Hf4Nb4ZnIn [Cmmm]; PBEsol; bulk modulus B 133 GPa
tetragonal ordered ZnS0.2Te0.8 [No. 82]; Stillinger-Weber (force field); bulk modulus B 70 GPa
orthorhombic TiFe2Co2Au [No. 44]; PBEsol (remark: doubtful); bulk modulus B 194 GPa
rhombohedral HfZrNbN2 [No. 160]; PBEsol; bulk modulus B 239 GPa
orthorhombic Hg3S2Se [No. 36]; PBEsol; bulk modulus B 57 GPa
orthorhombic In2BAl2Sb5 [No. 44]; PET-OMat-S (machine-learned potential); bulk modulus B 48 GPa
trigonal SrMgRh2Ge2 [No. 164]; PBEsol; bulk modulus B 82 GPa
tetragonal TaMoGa [No. 107]; HSE06; bulk modulus B 208 GPa
Ni5SiP [P4/mmm]; PET-OMat-S (machine-learned potential); bulk modulus B 205 GPa
tetragonal YCuGa5 [No. 123]; HSE06; bulk modulus B 74 GPa
cubic MgZnSi [No. 216]; GAM; bulk modulus B 66 GPa
Sc4RuIr3 [Im-3m]; PET-OMAD-S (machine-learned potential); bulk modulus B 160 GPa
tetragonal CaLiBi [No. 139]; PET-OMAD-S (machine-learned potential); bulk modulus B 31 GPa
Sr2PdSn3 [Cm]; MACE-MPA-0 (machine-learned potential); bulk modulus B 41 GPa
cubic YAu5 [No. 216]; PBEsol; bulk modulus B 145 GPa
Ca2InSn [P4/mmm]; PET-OMat-S (machine-learned potential); bulk modulus B 34 GPa
V3P [Pm-3n]; PET-MAD-S 1.6 (machine-learned potential); bulk modulus B 182 GPa
monoclinic Sr2Pb4Sb3As [No. 8]; PBEsol; bulk modulus B 34 GPa
orthorhombic V3Co6Zn2Ga [No. 71]; PBEsol; bulk modulus B 223 GPa
monoclinic NaC2N2Br [No. 12]; PBEsol; bulk modulus B 18 GPa
EuMn2Bi2 [P-3m1]; PET-OMat-S (machine-learned potential) (remark: not the ground state); bulk modulus B 27 GPa
rhombohedral LaBiGa2O6 [No. 146]; SevenNet-l3i5 (machine-learned potential); bulk modulus B 128 GPa
triclinic ZnIn2SSe3 [No. 1]; PET-OMat-S (machine-learned potential); bulk modulus B 30 GPa
monoclinic TiW2CN2 [No. 8]; PBEsol; bulk modulus B 372 GPa